Computed values

formula & symmetry & theory & result \\
\hline
CsZnVCl$_6$ & C2 & r2SCAN+U+rVV10 shifted to the HSE06 gap & principal index of refraction at λ = 589 nm with vibration direction 30° from c 1.73; n (λ = 589 nm, E at 32° to a) 1.76; refractive index n at 7° from [010] (λ = 589 nm) 1.76 \\
Ba2LaRhO6 & Fm-3m & HSE & calculated minimum direct band gap 1.45 eV \\